Simulation summary

Crystal  System  Method  Remark  Result
initially bare monoclinic WO3(001), after adsorbing 0.9 HBr per nm²  1.08 nm² cell  r2SCAN+rVV10  -  mean Bader charge of added Br bonded to 1 W -0.51 e; mean Br-W bond length for added Br bonded to 1 W 2.699 Å
GaN(0001) with three F for every four top Ga atoms, after adsorption of 3.8 HF per nm²  1.05 nm² surface cell  r2SCAN+rVV10  a rebuilt layer, which a real surface needn't reach; the polar slab has an unscreened field  mean Bader charge of added F bonded to 2 Ga -0.75 e; mean F-Ga bond length for added F bonded to 2 Ga 1.992 Å
initially clean Si(111)-(2×2) adatom–rest-atom surface after adsorption of 11.7 Cl atoms per nm²  1.53 nm² surface cell  r2SCAN+rVV10  a rebuilt layer, which a real surface needn't reach  mean Bader charge of added Cl bonded to 1 Si -0.75 e; mean Cl-Si bond length for added Cl bonded to 1 Si 2.051 Å
initially bare α-Al2O3(0001), after replacing 5.1 O per nm² by S  1.37 nm² surface cell  r2SCAN+rVV10  a rebuilt layer, which a real surface needn't reach  mean Bader charge of added S bonded to 3 Al -1.57 e; mean S-Al bond length for added S bonded to 3 Al 2.349 Å
clean NbN(100) surface after uptake of 5.2 H atoms/nm²  0.78 nm² surface cell  r2SCAN+rVV10  a rebuilt layer, which a real surface needn't reach  mean Bader charge of added H bonded to 1 N 0.37 e; mean H-N bond length for added H bonded to 1 N 1.019 Å
initially clean Cu<sub>2</sub>O(111) with 7.3 adsorbed HCl molecules per nm²  1.24 nm² surface cell  r2SCAN+rVV10  a rebuilt layer, which a real surface needn't reach  mean Bader charge of added H bonded to 1 O 0.63 e; mean H-O bond length for added H bonded to 1 O 0.977 Å
initially bare 4H-SiC(11-20) after adsorption of 14.9 HCl per nm²  1.07 nm² surface cell  r2SCAN+rVV10  a rebuilt layer, which a real surface needn't reach  mean Bader charge of added Cl bonded to 1 Si -0.77 e; mean Cl-Si bond length for added Cl bonded to 1 Si 2.049 Å
clean GaAs(110) surface after uptake of 4.4 Br atoms/nm²  1.35 nm² surface cell  r2SCAN+rVV10  a rebuilt layer, which a real surface needn't reach  mean Bader charge of added Br bonded to 1 Ga -0.53 e; mean Br-Ga bond length for added Br bonded to 1 Ga 2.343 Å
α-MoO<sub>3</sub>(010) following HBr adsorption on the bare surface to θ = 3.1 nm⁻²  1.29 nm² surface cell  r2SCAN+rVV10  a rebuilt layer, which a real surface needn't reach; the slab may be too thin  mean Bader charge of added H bonded to 1 O 0.65 e; mean H-O bond length for added H bonded to 1 O 0.984 Å
Cl-substituted rutile GeO<sub>2</sub>(110) (initially bare, 2.8 O/nm² replaced, 2 Cl per O)  1.07 nm² surface cell  r2SCAN+rVV10  sensitive to the slab's thickness  mean Bader charge of added Cl bonded to 2 Ge -0.50 e; mean Cl-Ge bond length for added Cl bonded to 2 Ge 2.312 Å
Ge(100)-(2×1), with one OH and one H on each dimer, and every OH on the same side of the row, after replacing 0.8 OH per nm² by F  1.28 nm² cell  r2SCAN+rVV10  -  mean Bader charge of added F bonded to 1 Ge -0.73 e; mean F-Ge bond length for added F bonded to 1 Ge 1.763 Å
initially bare rutile SnO2(110), after adsorbing 4.7 HF per nm²  1.29 nm² cell  r2SCAN+rVV10  sensitive to the slab's thickness  mean Bader charge of added H bonded to 1 O 0.66 e; mean H-O bond length for added H bonded to 1 O 0.992 Å
AlN(0001) (0.75 ML OH and 0.25 ML H<sub>2</sub>O filling the Al top sites) + 6.0 HCl adsorbed per nm²  1.00 nm² surface cell  r2SCAN+rVV10  a rebuilt layer, which a real surface needn't reach; the polar slab has an unscreened field; the starting surface has a lower form  mean Bader charge of added Cl bonded to 1 Al -0.82 e; mean Cl-Al bond length for added Cl bonded to 1 Al 2.202 Å
clean W(110) surface after uptake of 1.2 S atoms/nm²  0.85 nm² surface cell  r2SCAN+rVV10  -  mean Bader charge of added S bonded to 4 W -0.91 e; mean S-W bond length for added S bonded to 4 W 2.586 Å
otherwise bare anatase TiO<sub>2</sub>(001) slab carrying 3.1 adsorbed HF per nm²  1.28 nm² surface cell  r2SCAN+rVV10  a rebuilt layer, which a real surface needn't reach; the starting surface has a lower form  mean Bader charge of added F bonded to 1 Ti -0.67 e; mean F-Ti bond length for added F bonded to 1 Ti 1.811 Å
initially clean hexagonal La<sub>2</sub>O<sub>3</sub>(0001) slab in which 0.8 O nm⁻² have each been replaced by 2 Br  1.20 nm² surface cell  r2SCAN+rVV10  -  mean Bader charge of added Br bonded to 3 La -0.74 e; mean Br-La bond length for added Br bonded to 3 La 3.196 Å
α-quartz SiO2(10-10) with 7.6 vicinal silanols per nm², after replacing 7.6 OH per nm² by F  1.31 nm² surface cell  r2SCAN+rVV10  -  mean Bader charge of added F bonded to 1 Si -0.86 e; mean F-Si bond length for added F bonded to 1 Si 1.568 Å
restructured, hydroxylated tetragonal-phase SrTiO<sub>3</sub>(001) slab, SrO-terminated, with OH bridging pairs of Sr and lattice OH, with 3.3 HF per square nanometre adsorbed  1.21 nm² surface cell  r2SCAN+rVV10  -  mean Bader charge of added H bonded to 1 O 0.65 e; mean H-O bond length for added H bonded to 1 O 0.991 Å
clean ZrN(100) surface after uptake of 19.1 O atoms/nm²  0.84 nm² surface cell  r2SCAN+rVV10  a rebuilt layer, which a real surface needn't reach; the slab may be too thin  mean Bader charge of added O bonded to 3 Zr -1.33 e; mean O-Zr bond length for added O bonded to 3 Zr 2.109 Å